DFT results

PBEsol predicts that Os solute substituting for Ir at the 60° dislocation with Burgers vector 1/2⟨110⟩ in iridium (Ir) (Fm3̄m, no. 225) (Burgers vector 1/2⟨110⟩, line along ⟨110⟩, glide plane (111), one defect per 8.1 Å of line) has a distance of its best site from the core's centre of 2.1 Å and an excess Voronoi volume of its best site in the clean core of 4.3 %.